Simulation summary

| formula | symmetry | case | functional | result |
|---|---|---|---|---|
| RaAl3 | Cmcm, no. 63 | no spin | r²SCAN | formation energy per atom -0.15 eV atom⁻¹ |
| Li2Ta5Os3Ir3Al2Sn3 | C2, no. 5 | (100)-oriented surface | r²SCAN | vacuum work function 3.50 eV |
| hafnium oxysulfide | P213, no. 198 | - | r2SCAN+rVV10 | ρ_calc 8.28 g/cm^3; ΔE vs. competing phases -19 meV/atom; E_coh per atom 7.06 eV atom⁻¹ |
| SrLaScZrO6 | Pc, no. 7 | - | G₀W₀@r2SCAN (with r2SCAN's spin-orbit coupling added) | theoretical direct QP gap (G₀W₀+SOC) 6.53 eV; lowest direct bandgap relative to the fundamental bandgap (one-shot GW with spin-orbit interaction) 0.00 eV |